Relaxed structures from a DFT study of the Ga vacancy at the Ga core of the 30° Shockley partial in GaP (F-43m)

They can include metastable forms and reference structures, such as a clean host or a free molecule. Learned potentials proposed many of the starting structures, and made any amorphous part.

The defect in the dipole's cell (Ga287P288, charge +2, net moment 1 μB), relaxed in r2SCAN:
575
Lattice="20.6184 -18.908 0.9328 19.5518 18.908 -0.8187 0 0 15.4207" pbc="T T T"
P 12.012 9.042 -0.337
Ga 27.622 9.816 -0.273
P 16.532 5.897 -0.166
Ga 25.431 6.683 -0.173
P 18.735 9.035 -0.158
P 25.407 9.034 -0.192
Ga 14.252 9.834 -0.235
P 14.269 12.211 -0.234
Ga 16.515 12.979 -0.152
Ga 23.185 12.958 -0.151
Ga 16.599 3.539 -0.094
Ga 23.279 3.531 -0.055
P 23.221 5.888 -0.122
Ga 18.762 6.676 -0.131
Ga 20.962 9.816 -0.149
P 20.964 12.176 -0.13
P 16.569 15.347 -0.093
P 23.207 15.317 -0.089
Ga 18.817 16.137 -0.052
P 21.07 2.741 -0.037
P 12.475 -0.446 0.145
P 18.983 -0.399 0.088
P 25.636 -0.408 0.129
Ga 14.631 0.394 0.066
Ga 21.2 0.385 0.085
P 16.891 -3.542 0.211
P 23.6 -3.55 0.234
Ga 19.109 -2.756 0.189
Ga 12.496 -2.811 0.278
Ga 25.828 -2.762 0.27
P 28.166 -6.68 0.407
Ga 10.316 -6.061 0.445
P 30.418 -3.465 0.417
Ga 30.401 -5.858 0.497
P 10.347 -3.748 0.452
P 8.072 -6.75 0.567
Ga 5.861 -2.796 0.678
Ga 32.685 -2.762 0.746
P 5.901 -0.419 0.812
Ga 3.752 0.42 0.907
P 32.929 -0.385 0.989
P 39.577 -0.399 1.012
Ga 37.358 0.405 1.027
P 4.058 2.767 1.139
Ga 6.33 3.535 1.212
P 6.383 5.898 1.319
Ga 30.918 0.613 1.407
Ga 33.201 3.629 1.357
P 33.205 5.966 1.445
Ga 8.638 6.651 1.506
P 9.212 -0.607 1.612
P 10.987 2.692 1.628
P 30.977 2.899 1.586
Ga 28.754 6.716 1.628
P 28.749 9.061 1.638
Ga 10.89 9.843 1.568
Ga 13.215 3.526 1.743
P 13.161 5.889 1.667
Ga 15.397 6.68 1.742
P 15.379 9.045 1.707
Ga 24.295 9.814 1.744
Ga 26.583 3.562 1.806
P 19.883 5.889 1.807
P 26.552 5.913 1.753
Ga 22.103 6.673 1.802
P 22.076 9.03 1.778
Ga 17.616 9.823 1.763
P 17.628 12.188 1.777
P 24.291 12.169 1.761
Ga 19.861 12.97 1.804
P 17.727 2.746 1.86
P 24.395 2.746 1.887
Ga 19.948 3.531 1.878
P 19.908 15.333 1.867
Ga 22.138 16.129 1.862
P 15.661 -0.401 2.047
P 22.328 -0.406 2.034
P 28.963 -0.397 2.046
Ga 11.305 0.369 1.998
Ga 17.873 0.392 2.015
Ga 24.53 0.392 2.03
P 18.002 -16.142 2.075
Ga 20.234 -15.344 2.059
P 20.294 -12.984 2.147
P 20.239 -3.544 2.126
Ga 15.783 -2.759 2.141
Ga 22.463 -2.764 2.141
Ga 15.876 -12.171 2.194
Ga 22.529 -12.199 2.166
P 15.871 -9.821 2.232
P 22.551 -9.836 2.202
Ga 18.094 -9.039 2.196
P 18.07 -6.683 2.189
P 24.782 -6.692 2.236
Ga 20.295 -5.902 2.181
P 13.576 -3.563 2.223
P 26.987 -3.54 2.237
Ga 24.788 -9.058 2.253
Ga 13.615 -5.921 2.259
Ga 27.018 -5.91 2.31
Ga 9.189 -2.895 2.303
Ga 29.23 -2.756 2.294
P 29.276 -9.875 2.402
Ga 11.419 -9.073 2.363
P 11.406 -6.727 2.393
P 31.525 -6.679 2.456
Ga 6.956 -5.968 2.507
Ga 33.775 -5.922 2.626
P 6.973 -3.616 2.553
Ga 7.208 0.385 2.622
P 33.821 -3.547 2.682
Ga 36.084 -2.777 2.777
P 2.71 -0.409 2.832
Ga 0.51 0.404 2.865
P 36.248 -0.403 2.954
Ga 34.075 0.458 2.957
P 7.498 2.703 3.129
P 34.244 2.801 3.27
Ga 32.106 6.724 3.4
Ga 9.779 3.437 3.481
Ga 29.849 3.637 3.543
P 9.773 5.827 3.465
P 29.881 5.967 3.543
P 12.012 9.035 3.521
Ga 12.011 6.654 3.57
Ga 14.253 9.82 3.625
Ga 27.631 9.829 3.581
P 14.273 12.192 3.633
P 14.353 2.74 3.714
P 27.698 2.779 3.75
P 16.525 5.892 3.689
P 23.226 5.893 3.734
Ga 18.757 6.674 3.724
Ga 25.436 6.689 3.685
P 18.735 9.036 3.695
P 25.414 9.042 3.664
Ga 20.963 9.82 3.706
P 20.973 12.183 3.723
Ga 16.516 12.968 3.706
Ga 23.199 12.97 3.702
P 21.076 2.744 3.82
Ga 16.588 3.531 3.765
Ga 23.283 3.537 3.805
P 16.567 15.335 3.77
P 23.249 15.334 3.762
Ga 18.81 16.129 3.806
P 19.013 -0.402 3.943
Ga 14.481 0.39 3.943
Ga 21.218 0.388 3.946
Ga 27.846 0.44 3.949
P 21.329 -16.14 3.979
Ga 16.924 -15.329 4.02
Ga 23.572 -15.345 4.004
Ga 19.121 -2.759 4.045
P 12.236 -0.421 4.042
P 25.669 -0.409 3.981
P 16.964 -12.972 4.109
P 23.638 -12.985 4.097
Ga 19.193 -12.187 4.083
P 19.202 -9.827 4.121
Ga 21.433 -9.047 4.126
P 21.416 -6.686 4.117
Ga 16.957 -5.905 4.118
Ga 23.649 -5.911 4.149
P 16.907 -3.548 4.066
P 23.601 -3.548 4.09
Ga 12.443 -2.774 4.137
Ga 25.833 -2.772 4.134
Ga 25.883 -12.21 4.169
P 25.912 -9.842 4.194
Ga 14.763 -9.049 4.173
P 14.741 -6.697 4.171
P 12.547 -9.847 4.255
Ga 28.156 -9.067 4.305
P 28.164 -6.686 4.264
Ga 10.261 -5.903 4.309
P 10.223 -3.514 4.322
P 30.42 -3.484 4.287
P 8.063 -6.727 4.423
Ga 30.404 -5.882 4.358
Ga 5.932 -2.797 4.527
Ga 32.695 -2.781 4.611
P 6.175 -0.429 4.622
Ga 3.926 0.393 4.727
P 32.944 -0.397 4.876
P 39.557 -0.408 4.879
Ga 37.365 0.411 4.91
P 4.086 2.754 4.984
Ga 6.346 3.523 5.053
Ga 33.217 3.644 5.242
P 6.392 5.891 5.163
P 33.211 5.976 5.315
Ga 30.976 0.63 5.418
Ga 8.642 6.65 5.354
Ga 10.892 9.841 5.425
P 10.945 2.668 5.509
P 30.992 2.914 5.471
P 13.149 5.873 5.528
Ga 28.759 6.718 5.493
P 28.75 9.061 5.492
Ga 13.194 3.503 5.608
P 26.557 5.91 5.609
Ga 15.389 6.668 5.601
P 15.376 9.036 5.567
P 22.074 9.03 5.632
Ga 17.614 9.817 5.618
Ga 24.293 9.811 5.599
P 17.63 12.182 5.634
P 24.285 12.164 5.62
P 17.731 2.747 5.712
P 24.403 2.743 5.743
Ga 19.95 3.532 5.732
Ga 26.59 3.56 5.682
P 19.883 5.89 5.661
Ga 22.103 6.673 5.658
Ga 19.863 12.969 5.656
P 19.915 15.332 5.717
Ga 22.145 16.133 5.704
P 15.679 -0.405 5.846
Ga 17.885 0.392 5.842
P 17.998 -16.136 5.933
Ga 20.232 -15.338 5.915
P 22.342 -0.405 5.893
P 28.997 -0.391 5.934
Ga 24.55 0.389 5.896
P 20.293 -12.979 6.003
Ga 22.527 -12.192 6.023
P 18.071 -6.68 6.049
Ga 20.296 -5.901 6.04
P 13.579 -3.567 6.044
P 20.242 -3.542 5.987
Ga 15.785 -2.762 5.981
Ga 22.466 -2.763 6.001
Ga 11.179 0.36 6.047
Ga 15.884 -12.166 6.056
P 15.873 -9.816 6.094
P 22.55 -9.831 6.058
Ga 24.788 -9.056 6.111
Ga 18.097 -9.037 6.055
P 24.783 -6.689 6.093
Ga 13.62 -5.924 6.099
P 26.991 -3.54 6.098
Ga 11.421 -9.077 6.184
P 11.409 -6.732 6.184
Ga 27.021 -5.913 6.17
Ga 29.235 -2.767 6.168
P 29.278 -9.876 6.257
P 31.527 -6.683 6.319
Ga 6.95 -5.979 6.375
P 6.949 -3.632 6.447
Ga 9.157 -2.892 6.371
Ga 33.778 -5.928 6.488
P 33.824 -3.553 6.547
Ga 36.088 -2.781 6.64
P 2.747 -0.403 6.626
Ga 0.543 0.406 6.681
Ga 7.079 0.403 6.674
P 36.258 -0.407 6.825
Ga 34.087 0.456 6.868
P 7.461 2.731 7.005
P 9.155 -0.601 7.056
P 34.253 2.8 7.142
Ga 9.756 3.458 7.35
P 9.764 5.841 7.324
Ga 32.103 6.746 7.27
Ga 29.863 3.635 7.446
P 29.885 5.969 7.409
Ga 12.008 6.66 7.427
P 12.011 9.041 7.38
Ga 27.624 9.812 7.438
P 16.531 5.897 7.545
Ga 25.433 6.68 7.543
P 25.409 9.031 7.518
Ga 14.253 9.825 7.483
P 14.274 12.198 7.496
P 14.375 2.739 7.567
P 27.709 2.777 7.617
Ga 16.598 3.54 7.617
P 23.223 5.887 7.589
Ga 18.76 6.677 7.579
P 18.734 9.036 7.552
Ga 20.961 9.817 7.561
P 20.963 12.177 7.58
Ga 16.52 12.969 7.562
Ga 23.184 12.959 7.558
P 16.58 15.334 7.626
P 23.206 15.318 7.621
P 21.074 2.741 7.675
Ga 23.283 3.53 7.664
Ga 18.825 16.133 7.66
P 21.337 -16.139 7.826
Ga 23.581 -15.346 7.848
P 18.992 -0.397 7.801
P 25.69 -0.406 7.845
Ga 14.63 0.394 7.777
Ga 21.212 0.385 7.806
Ga 16.931 -15.328 7.885
P 23.643 -12.986 7.944
Ga 19.196 -12.186 7.942
P 16.894 -3.54 7.922
P 23.607 -3.545 7.947
Ga 19.112 -2.754 7.901
P 12.473 -0.446 7.856
Ga 27.871 0.44 7.858
P 16.969 -12.971 7.969
Ga 25.889 -12.217 8.018
P 19.207 -9.827 7.977
P 25.915 -9.846 8.048
Ga 14.756 -9.038 8.031
Ga 21.436 -9.045 7.984
P 14.729 -6.685 8.029
P 21.421 -6.685 7.973
Ga 16.95 -5.898 7.975
Ga 23.652 -5.907 8.007
Ga 12.495 -2.811 7.988
Ga 25.838 -2.769 8.001
P 12.531 -9.815 8.115
P 28.165 -6.685 8.123
Ga 28.157 -9.067 8.161
Ga 10.316 -6.063 8.155
Ga 30.404 -5.874 8.22
P 10.346 -3.749 8.162
P 30.423 -3.478 8.154
P 8.073 -6.753 8.277
Ga 5.86 -2.795 8.387
Ga 32.704 -2.771 8.477
P 5.9 -0.418 8.52
Ga 3.751 0.421 8.615
P 39.617 -0.404 8.722
P 32.971 -0.405 8.765
Ga 37.417 0.408 8.763
P 4.057 2.768 8.849
Ga 6.329 3.536 8.923
P 6.384 5.899 9.03
Ga 33.222 3.632 9.124
P 33.215 5.969 9.169
Ga 8.638 6.653 9.218
P 9.21 -0.606 9.321
P 10.986 2.692 9.339
Ga 10.89 9.852 9.284
P 31.004 2.904 9.361
P 13.16 5.888 9.378
Ga 28.757 6.717 9.357
P 15.381 9.042 9.424
P 28.749 9.062 9.353
Ga 31.041 0.609 9.477
Ga 13.214 3.526 9.454
P 19.882 5.89 9.517
P 26.556 5.907 9.465
Ga 15.397 6.678 9.456
Ga 22.103 6.674 9.513
P 22.075 9.031 9.487
Ga 17.616 9.822 9.475
Ga 24.294 9.814 9.453
P 17.63 12.185 9.493
P 24.291 12.169 9.47
Ga 19.862 12.969 9.516
P 17.727 2.747 9.569
P 24.406 2.742 9.599
Ga 19.948 3.532 9.588
Ga 26.596 3.555 9.554
P 19.91 15.331 9.582
Ga 22.139 16.129 9.575
P 22.361 -0.401 9.746
Ga 11.303 0.368 9.708
Ga 17.873 0.392 9.724
P 18.013 -16.137 9.791
Ga 20.242 -15.34 9.77
P 20.245 -3.54 9.837
P 15.66 -0.4 9.756
P 29.007 -0.379 9.831
Ga 24.579 0.389 9.769
P 20.299 -12.98 9.859
Ga 15.883 -12.166 9.914
Ga 22.533 -12.196 9.878
P 15.875 -9.817 9.945
P 22.553 -9.833 9.914
Ga 18.098 -9.035 9.908
P 18.074 -6.68 9.9
P 24.785 -6.687 9.949
Ga 20.299 -5.898 9.893
P 13.576 -3.562 9.933
Ga 15.783 -2.758 9.851
Ga 22.47 -2.759 9.857
Ga 24.79 -9.054 9.965
Ga 13.615 -5.92 9.97
Ga 27.021 -5.903 10.027
P 26.994 -3.532 9.959
Ga 9.188 -2.894 10.012
Ga 29.239 -2.749 10.041
P 29.277 -9.872 10.116
Ga 11.419 -9.072 10.077
P 11.406 -6.726 10.104
P 31.524 -6.669 10.182
Ga 6.955 -5.967 10.215
Ga 33.773 -5.905 10.349
P 6.972 -3.615 10.263
Ga 7.205 0.385 10.332
P 33.819 -3.535 10.418
Ga 36.089 -2.778 10.491
P 2.72 -0.41 10.546
Ga 0.523 0.404 10.586
P 36.316 -0.415 10.662
Ga 34.135 0.388 10.789
P 7.497 2.703 10.839
P 34.276 2.772 11.002
Ga 32.1 6.722 11.122
Ga 9.779 3.437 11.191
P 9.773 5.828 11.176
P 12.012 9.038 11.233
Ga 29.874 3.619 11.338
P 29.88 5.963 11.267
Ga 12.011 6.656 11.281
Ga 14.252 9.826 11.338
Ga 27.628 9.835 11.29
P 14.272 12.198 11.347
P 14.352 2.739 11.424
P 16.526 5.891 11.4
P 23.225 5.892 11.442
Ga 18.758 6.674 11.435
Ga 25.435 6.69 11.395
P 18.736 9.036 11.407
P 25.413 9.043 11.372
Ga 20.964 9.82 11.417
P 20.974 12.183 11.435
Ga 16.515 12.972 11.42
Ga 23.199 12.97 11.413
P 21.077 2.743 11.527
P 27.712 2.765 11.471
Ga 16.588 3.53 11.475
Ga 23.285 3.535 11.515
P 16.566 15.334 11.487
P 23.249 15.334 11.474
Ga 18.807 16.128 11.52
P 19.015 -0.402 11.648
Ga 21.221 0.387 11.648
P 21.333 -16.139 11.692
Ga 16.928 -15.327 11.741
Ga 23.574 -15.343 11.715
P 25.737 -0.386 11.716
Ga 14.48 0.389 11.652
P 16.973 -12.97 11.824
P 23.642 -12.982 11.808
Ga 19.198 -12.183 11.796
P 19.206 -9.824 11.832
Ga 21.436 -9.042 11.838
P 21.421 -6.681 11.828
Ga 16.957 -5.905 11.829
P 16.907 -3.548 11.775
P 23.611 -3.538 11.802
Ga 12.442 -2.773 11.847
Ga 19.121 -2.759 11.754
P 12.235 -0.42 11.752
Ga 27.969 0.428 11.829
Ga 25.885 -12.205 11.88
P 25.916 -9.836 11.905
Ga 14.762 -9.049 11.885
P 14.741 -6.697 11.882
Ga 23.654 -5.901 11.863
Ga 25.842 -2.746 11.861
P 12.547 -9.847 11.968
Ga 28.158 -9.054 12.017
P 28.168 -6.672 11.978
Ga 10.26 -5.901 12.019
P 10.222 -3.512 12.031
P 30.427 -3.44 12.02
P 8.061 -6.723 12.132
Ga 30.399 -5.832 12.077
Ga 5.932 -2.797 12.238
Ga 32.689 -2.595 12.302
P 6.175 -0.428 12.334
Ga 3.927 0.393 12.444
P 32.684 -0.218 12.478
P 39.569 -0.41 12.598
Ga 37.377 0.401 12.634
P 4.086 2.755 12.696
Ga 6.346 3.525 12.764
P 6.393 5.893 12.873
Ga 33.167 3.59 12.952
P 33.197 5.946 13.024
Ga 8.643 6.654 13.065
Ga 10.892 9.854 13.133
P 10.945 2.668 13.219
P 30.985 2.78 13.182
P 13.15 5.872 13.237
Ga 28.751 6.729 13.198
P 28.745 9.071 13.201
Ga 13.195 3.503 13.318
P 26.551 5.913 13.316
Ga 15.39 6.669 13.311
P 15.378 9.036 13.277
P 22.074 9.029 13.342
Ga 17.615 9.819 13.33
Ga 24.292 9.811 13.308
P 17.63 12.183 13.346
P 24.286 12.164 13.331
P 17.73 2.746 13.421
Ga 19.95 3.531 13.439
Ga 26.593 3.559 13.388
P 19.884 5.889 13.371
Ga 22.104 6.672 13.366
Ga 19.863 12.969 13.368
P 19.914 15.332 13.43
Ga 22.144 16.133 13.417
Ga 17.884 0.392 13.547
P 24.399 2.743 13.45
P 18.009 -16.141 13.647
Ga 20.235 -15.337 13.629
P 15.679 -0.406 13.554
P 22.331 -0.405 13.596
Ga 24.539 0.385 13.589
P 20.298 -12.978 13.715
Ga 22.53 -12.187 13.734
Ga 20.294 -5.903 13.75
P 20.239 -3.544 13.696
Ga 15.784 -2.763 13.69
Ga 22.463 -2.764 13.708
P 29.258 -0.202 13.729
Ga 15.87 -12.183 13.766
P 15.867 -9.828 13.804
P 22.555 -9.825 13.769
Ga 18.093 -9.043 13.765
Ga 24.793 -9.044 13.821
P 18.068 -6.685 13.759
P 24.794 -6.675 13.803
Ga 13.619 -5.924 13.809
P 13.579 -3.567 13.754
P 27.022 -3.498 13.808
Ga 11.179 0.36 13.757
Ga 11.418 -9.075 13.894
P 11.408 -6.73 13.894
Ga 27.033 -5.874 13.878
Ga 29.246 -2.578 13.868
P 29.28 -9.871 13.966
P 31.525 -6.669 14.023
Ga 6.95 -5.977 14.086
Ga 9.158 -2.891 14.081
Ga 33.765 -5.884 14.181
P 6.949 -3.63 14.158
P 33.804 -3.504 14.224
Ga 36.069 -2.756 14.342
P 2.744 -0.403 14.343
Ga 0.538 0.403 14.402
Ga 7.08 0.403 14.386
Ga 33.956 0.432 14.402
P 36.186 -0.386 14.509
P 7.461 2.731 14.716
P 9.156 -0.6 14.768
P 34.25 2.77 14.836
P 9.765 5.842 15.033
Ga 32.089 6.739 14.964
Ga 9.757 3.458 15.06
Ga 29.855 3.61 15.066
P 29.872 5.961 15.1
Ga 12.009 6.661 15.135
P 14.376 2.739 15.277
P 27.692 2.765 15.32
Ga 27.822 0.391 15.433
P 21.339 -16.141 15.54
Ga 16.914 -15.339 15.587
Ga 23.581 -15.346 15.56
Ga 19.191 -12.19 15.65
P 16.965 -12.98 15.676
P 23.644 -12.985 15.655
Ga 25.889 -12.215 15.728
P 19.204 -9.831 15.687
Ga 14.752 -9.043 15.739
Ga 21.433 -9.048 15.693
P 14.726 -6.688 15.739
P 21.418 -6.688 15.683
Ga 16.947 -5.901 15.685
Ga 23.649 -5.91 15.714
P 12.527 -9.819 15.821
P 25.916 -9.844 15.757
Ga 28.157 -9.062 15.868
